Simulation summary

r²SCAN gives RuSi4P4 (P1) a single-axis rms displacement u_rms (Ru, 0 K) of 0.030 Å, a single-axis rms displacement u_rms (Si, 0 K) of 0.046 Å and a single-axis rms displacement u_rms (P, 0 K) of 0.044 Å.
r²SCAN+U predicts that Bi2ZnCoO6 (R3) has a single-axis rms displacement u_rms (Bi, 0 K) of 0.031 Å, a single-axis rms displacement u_rms (Zn, 0 K) of 0.042 Å, a single-axis rms displacement u_rms (Co, 0 K) of 0.034 Å and a single-axis rms displacement u_rms (O, 0 K) of 0.057 Å.